Calculated properties

At the ωB97X-D3(BJ) level, the saddle point for the gas-phase MoOCl4 + H2O2 → MoO(OOH)Cl3 + HCl protonolysis reaction (via the spin-singlet route) shows a H-Cl distance (forming bond) of 1.50 Å and a H-Cl Mayer bond order (forming bond) of 0.58.
According to HSE06-D3(BJ)//r2SCAN+rVV10, the reaction [C2H5O]* + HfCl4 → Cl* + [C2H5O]HfCl3 at a full inhibitor layer of ethanol (bound by EtOH + OH* → C2H5O* + H2O; 5.6 per nm²), less one molecule per cell, on model native oxide of Cu: Cu2O(100), bridging OH coverage 5.6 per nm² (in-plane cell area 1.43 nm²) (remark: not checked against measurements; from a constrained structure, not a true saddle) has a transition-state energy (relative to the separated reactants) of -0.13 eV and an activation barrier (from the adsorbed state) of 0.97 eV.
According to ωB97M-V/SMD//B3LYP-D4 with 12 explicit outer waters, [Ag(NH3)2]+ in aqueous media (linear singlet complex) has a total intrinsic atomic orbital charge on the outer waters of 0.07 e.
At the transition-state theory on rev-vdW-DF2//r2SCAN+rVV10 level, the reaction O-H* + Mo(NtBu)2(NMe2)2 → O-Mo(NtBu)2(NMe2)* + HNMe2 (Mo(NtBu)2(NMe2)2 = bis(tert-butylimido)bis(dimethylamido)molybdenum) at a full inhibitor layer of (dimethylamino)trimethylsilane (bound by SiMe3(NMe2) + H* → SiC3H9* + C2H7N; 2.8 per nm²) on a-SiO2 (4.1 OH/nm²) (1.45 nm² periodic slab, gas held at 10 Pa) (remark: not checked against measurements; one patch of a glass that a learned potential made; the slab has a lower form; with estimated vibrations) shows a log10 of the net rate per site in s⁻¹, ignoring competing reactions (150 °C) of -29.5, a log10 of the net rate per site in s⁻¹, ignoring competing reactions (250 °C) of -25.4 and a log10 of the net rate per site in s⁻¹, ignoring competing reactions (350 °C) of -22.6.
According to ωB97X-D3(BJ), the gas-phase silylation Ir(acac)(CO)2 + Si2H6 → Ir(SiH3)(CO)2 + SiH3OC(CH3)(CHC(CH3)(O)) (acac: acetylacetonate) has a Ir-Si distance (new bond in the first product) of 2.30 Å, a Ir-Si Mayer bond order (new bond in the first product) of 1.12 and a Hirshfeld charge on the Ir in the first product of -0.03 e.
At the HSE06 ΔSCF on r2SCAN+rVV10 geometries level, a surface O atom (bonded to H and Al, and to Si of the adsorbate; 0.1 Å below the adsorbate-free surface's top heavy atom) beside intact adsorbed SiH2I2 on a-Al2O3 (7.2 OH/nm²) (surface coverage 0.90 nm⁻²) (remark: its lab check passed, but had no case like this; one small patch, and a learned potential made the glass; the surface is metastable, as it has a lower form; partly dissociated, with a bond stretched by over 18%; a bond of the surface opens) shows a core-level O 1s binding energy (from the vacuum level of the adsorbate-free surface, calibrated to one measured line) of 538.79 eV and a core-level O 1s binding-energy shift (relative to the substrate's own line) of 2.80 eV.
According to rev-vdW-DF2, an ordered monolayer of the thiol C2H6S (R-SH → RS* + ½ H2, R = ethyl) on clean Cu(100) (4.51 molecules/nm², 2 per cell) (remark: not checked against measurements) has a work function of the uncoated surface of 4.81 eV.
At the DFT-r2SCAN level, interstitial Ni in Ni2Si (Pnma) (Ni-Ni dumbbell on Ni's site, oriented about ⟨010⟩) shows a relaxation volume (144-site supercell) of 17.0 Å³ and a Bader charge of the interstitial Ni atom of -0.71 e.